SrGaSiH(11-20) surface in P3m1, 4.2 Å film | DFT-r2SCAN | ionization potential 3.92 eV
CoAu(1 1 0) surface in P4/mmm, 9.8 Å film | EAM (force field) | surface energy 1.41 J/m²
ZrTiSi<sub>2</sub>, (100) surface slab, about 7 Å thick (on the ordered crystal's own axes), with Co for the outermost Ti | DFT-PBEsol | work function 4.19 eV
InAl3Sb2As2 in C2 | DFT-PBE | computed widest gap near the Fermi level 1.114 eV | computed gap between filled and empty levels 1.114 eV
Sc<sub>2</sub>In(10-10) surface in P6<sub>3</sub>/mmc, 17.3 Å film | DFT (LDA) | work function 3.50 eV
BaSeS in Cc | PBE0@PBE | computed widest gap near the Fermi level 2.722 eV | computed gap between filled and empty levels 2.722 eV
MnCoBi<sub>2</sub>Sb<sub>2</sub> in Pm | DFT-PBE | net magnetic moment 0.40 μB per atom
tungsten phosphide (WP) in I4<sub>1</sub>md, (1 1 0) facet, 5.7 Å film | DFT-PBEsol | mean distance to the nearest neighbour 2.376 Å | distance between the film's outermost nuclei 4.664 Å | shortest distance between two atoms 2.275 Å
BeGeAs2 in R3m | DFT-PBEsol | lattice constant a 3.823 Å | lattice constant c 18.63 Å
TiGe2O6 in C2 | DFT-PBEsol | shortest distance between two atoms 1.756 Å
gold dioxide (AuO<sub>2</sub>) in I4<sub>1</sub>/amd, (0 0 1) facet, 11.8 Å film | DFT-PBEsol | computed band gap 0.00 eV
rock-salt ZrN in Fm-3m, neutral Zr vacancy, 32-atom cell | DFT-PBE | mean outward shift of the defect site's first shell of neighbours 0.066 Å | largest shift of a host atom 0.066 Å
SrCaTi<sub>2</sub>O<sub>6</sub>(1 0 0) surface in I-42m, 5.4 Å film | DFT-PBE (remark: doubtful: it includes the strain energy of another functional's geometry) | surface energy 0.81 J/m²
CaZn<sub>5</sub> in P6/mmm | DFT (LDA) (remark: doubtful) | density of states within about 0.4 eV of the Fermi level 0.343 states/eV per atom
Ga<sub>3</sub>P<sub>2</sub>As in P3m1 | PET-MAD-S 1.6 (machine-learned potential) | volume 21.1 Å³ per atom
MgZnS<sub>2</sub>(11-20) surface in R3m, 5.8 Å film | DFT-PBEsol | electron affinity 3.27 eV
TbLaTe<sub>6</sub> in Amm2, 2D sheet, 2 layers | PBE+D3(BJ) (remark: not the ground state) | mean distance to the nearest neighbour 3.135 Å | height between the outermost atoms 22.05 Å | mean spacing of the layers 12.80 Å
Ga<sub>2</sub>Al<sub>4</sub>As<sub>3</sub>Sb<sub>3</sub> in Pm | PET-OMat-S (machine-learned potential) | elastic Debye temperature 300.4 K
Cd<sub>2</sub>Zn<sub>3</sub>S<sub>4</sub>Te in R3m | DFT-PBE | lattice constant a 4.056 Å | lattice constant c 50.95 Å | density 4.646 g/cm³ | mean distance to the nearest neighbour 2.448 Å | shortest distance between two atoms 2.350 Å
palladium ditelluride (PdTe<sub>2</sub>) in P-3m1, Mo replacing Pd, under -1% of biaxial strain in the (0001) plane, 16.7% Mo | DFT-PBEsol | lattice constant a 3.999 Å | lattice constant c 5.282 Å | mean distance from the doped site to its 6 nearest neighbours 2.718 Å | change in volume per atom 2.852 %
GeScSbSe<sub>4</sub> in R3m, 2D sheet, 2 layers | PBE+D3(BJ) (remark: doubtful) | electron affinity 4.86 eV
BaSrF<sub>2</sub>Cl<sub>2</sub>(1 1 0) surface in Imma, 8.6 Å film | revTPSS | ionization potential 6.54 eV
Co2GeSi in P21 | DFT-PBEsol | formation energy -0.48 eV per atom
SnC in Fm-3m, Li substituting for Sn, 1 in 16 | SevenNet-l3i5 (machine-learned potential) | substitution energy -1.26 eV